First-principles data

Ba2La2Ac2Rh11 (P-3m1, #164) | DFT (PBE) | total magnetic moment per atom 0.00 μB/atom
TbScNi2Sb2 (P-4m2, #115) | r2SCAN meta-GGA (remark: 4f moments left out) | total magnetic moment per atom 0.00 μB/atom
Cs3Cu8Se6 (C2/m) | DFT (PBE) | total magnetic moment per atom 0.00 μB/atom
W4TcP5 (C2, #5) | r2SCAN meta-GGA | total magnetic moment per atom 0.00 μB/atom
rutile-type iron(II) fluoride | r2SCAN meta-GGA | total magnetic moment per atom 0.00 μB/atom [expt.: FeF2 (amorphous): saturation moment per atom 1.3 μB (film, approximate; saturated at high field, below 21 K, magnetization)]
CuCd7Rh15TiO32 (R3m, #160) | r2SCAN meta-GGA | total magnetic moment per atom 0.00 μB/atom
NdNi2Sn2 (P4/nmm, #129) | r2SCAN meta-GGA (remark: 4f moments left out) | total magnetic moment per atom 0.00 μB/atom
PtTl2 (I4/mcm) | DFT (PBE) | total magnetic moment per atom 0.00 μB/atom
NdRhSb (Pnma, #62) | r2SCAN meta-GGA (remark: 4f moments left out) | total magnetic moment per atom 0.00 μB/atom
Ba2ThC6 (P21/c, #14) | r²SCAN+rVV10 | total magnetic moment per atom 0.00 μB/atom
NbOCl2F (Cmc21) | r²SCAN+rVV10 | total magnetic moment per atom 0.00 μB/atom
MoGe2 (Pnma) | r2SCAN meta-GGA | total magnetic moment per atom 0.00 μB/atom